First-principles data

PBE+D3 predicts that a free-standing 2D crystal of As2Br2ClI3 (remark: doubtful) has a conduction band minimum below the vacuum level of 3.98 eV. PBEsol predicts that a free-standing 2D crystal of gallium telluride (under an in-plane biaxial strain of +1.2%) has a conduction band minimum below the vacuum level of 3.86 eV. PBEsol predicts that a sheet of WSSe has a conduction band minimum below the vacuum level of 3.67 eV. PBEsol gives a free-standing 2D crystal of molybdenum disulfide a conduction band minimum below the vacuum level of 4.12 eV. HSE06 predicts that a free-standing 2D crystal of InSSbTe2 (remark: doubtful) has a conduction band minimum below the vacuum level of 4.95 eV. PBE predicts that a free-standing 2D crystal of NbReS6W has a conduction band minimum below the vacuum level of 4.43 eV. PBE gives a free-standing 2D crystal of PtSe4Ti (keeping the SnPtSe4 lattice) a conduction band minimum below the vacuum level of 5.41 eV. PW91 predicts that a sheet of PbO has a conduction band minimum below the vacuum level of 2.06 eV. LAK gives a free-standing 2D crystal of BrMg2P (remark: doubtful) a conduction band minimum below the vacuum level of 3.25 eV. BLYP predicts that a free-standing 2D crystal of GaLiSSe (remark: doubtful) has a conduction band minimum below the vacuum level of 5.04 eV. r2SCAN gives a free-standing 2D crystal of boron nitride a conduction band minimum below the vacuum level of 0.80 eV. HSE06@PBE gives a free-standing 2D crystal of tin selenide (under an in-plane biaxial strain of +2.4%) a conduction band minimum below the vacuum level of 3.40 eV. PW91 gives a free-standing 2D crystal of potassium iodide (keeping the TlI lattice) a conduction band minimum below the vacuum level of 1.86 eV. r2SCAN gives a sheet of Zr4SSe7 (-1.5% biaxial strain in its plane) a conduction band minimum below the vacuum level of 5.19 eV. RPBE gives a sheet of PtSSe (remark: doubtful) a conduction band minimum below the vacuum level of 4.91 eV. HSE06@PBE predicts that a free-standing 2D crystal of indium monosulfide (uniaxial ΔL/L0 = +0.75% along the in-plane direction orthogonal to a shortest lattice vector) has a conduction band minimum below the vacuum level of 4.14 eV.